Simulation summary

Task: estimate the r2SCAN result for S migration by the interstitial mechanism in Ta2N (space group P-31m) (at rest S takes a site of N and pushes that atom out, at the highest saddle for diffusion within the (001) plane, S next to 6 Ta and 2 N, host Ta displaced off the lattice sites).
Answer: shortest S-Ta distance 2.21 Å, shortest S-N distance 2.75 Å, distance of S from the nearest ideal Ta site (a vacated one) 1.50 Å and length of S's hop 3.05 Å